Simulation summary

Calculations on an Al interstitial in alpha-alumina (space group R-3c, #167) (q = 0, S = 1/2, approximately C3 symmetry) with HSE (remark: the state is in doubt) yield a net spin on all the Al atoms of 0.65 electrons and a net spin on all the O atoms of 0.35 electrons.